First-principles data

Ca2LaTaN4 (space group I-4m2, no. 119) by PBE (remark: doubtful: it includes the strain energy of another functional's geometry) → ΔHf -1.36 eV atom⁻¹